Computed values

Within GGA-PBEsol, a neutral Ga-on-Al antisite defect (Ga_Al) (site 2 of 3) in orthorhombic Ga5Al3AsSb7 in Pmm2 (32-site supercell, all Δμ = 0 relative to the elemental phases) is found to have a defect formation energy of 0.00 eV.